Calculated properties

## In5Al2As7 [I-4m2], Hg replacing In (Hg_In) (site 1 of 3), 1 in 10
PBEsol results
substitution energy: 1.1 eV

## Ta2Mo3CrC6 [P3m1], B replacing C (B_C) (site 1 of 6), 1 in 24
HSE06 results
substitution energy: 1.2 eV